According to PBEsol, InGa$_3$Al$_2$N$_6$ in P3m1 has a lattice constant a of 3.204 Å, a lattice constant c of 15.82 Å, a density of 5.456 g/cm³ and a mean distance to the nearest neighbour of 1.933 Å.
At the MACE-MPA-0 (machine-learned potential) level, Fe$_3$CoPtNi in P4mm shows a lowest optical phonon at the zone centre (negative if imaginary) of 78.21 cm⁻¹.
At the PBEsol level, Y$_2$HfTiO$_7$ in Cm (-2% (010) biaxial strain) shows a hole mass (harmonic mean over directions) of 1.429 m_e.
At the LDA level, MgMnTe$_2$ in Pmn2$_1$ (remark: not the ground state; doubtful: it includes the strain energy of another functional's geometry) shows an energy of formation of -0.18 eV per atom.
At the PBEsol level, TaSbO$_5$ in I4mm (pressure: 5 GPa) shows a volume of 17.7 Å³ per atom.
At the PBEsol level, yellow-phase cesium lead iodide (applied [001]–[010] shear of +2.4%) shows a mean distance to the nearest neighbour of 3.287 Å, a shortest distance from I to its first shell of neighbours of 3.079 Å and a longest distance from I to its first shell of neighbours of 3.336 Å.
According to r²SCAN, an ultrathin sheet of tungsten diselenide (WSe$_2$) has an electron affinity of 3.68 eV.
At the optB88-vdW level, LiLu$_4$GaS$_8$ in F$\bar{4}$3m shows a calculated band gap of 0.28 eV.
At the PET-MAD-S 1.6 (machine-learned potential) level, Sc4AlN5 in R-3m shows an energy of formation of -2.04 eV per atom.
According to r2SCAN+rVV10, Cr$_5$S$_8$ in P$\bar{3}$m1 (pressure: 2 GPa) has a net moment of 1.08 μB per atom.
According to MACE-MPA-0+D3(BJ) (machine-learned potential), calcium zirconate (CaZrO$_3$) in R$\bar{3}$ has a shear modulus (Hill average) of 52.95 GPa, a Young's modulus (Hill average) of 138.7 GPa, an energy relative to the Pm-3m structure of -188.5 meV/atom, a Poisson's ratio (Hill average) of 0.309, a longitudinal speed of sound in a polycrystal of 6.687 km/s and a transverse speed of sound in a polycrystal of 3.513 km/s. In the lab, CaZrO3 (Pnma) shows a Young's modulus of 180 GPa (ceramic).
At the rev-vdW-DF2 level, PtMoTe$_4$ in P$\bar{6}$m2 (-1% (0001) biaxial strain) shows a strain normal to the (0001) plane of 1.222 %.